DFT results

HSE06 gives a pair made of Sn replacing Hf and In replacing Hf in monoclinic hafnium dioxide a binding energy (positive if they attract) (In_Hf(0) + Sn_Hf(0) → In_Hf–Sn_Hf(0)) of 0.04 eV, a binding energy (positive if they attract) (In_Hf(-1) + Sn_Hf(0) → In_Hf–Sn_Hf(-1)) of 0.06 eV and a binding energy (positive if they attract) (In_Hf(-1) + Sn_Hf(-2) → In_Hf–Sn_Hf(-3)) of -0.22 eV.
HSE06 gives a pair made of Y replacing Hf and Sr replacing Hf in HZO (HfZrO₄) in Pc (ordered alloy) (remark: the host may rearrange around Sr_Hf–Y_Hf(+1); the host may rearrange around Sr_Hf(+1)) a binding energy (positive if they attract) (Sr_Hf(+1) + Y_Hf(0) → Sr_Hf–Y_Hf(+1)) of 0.40 eV.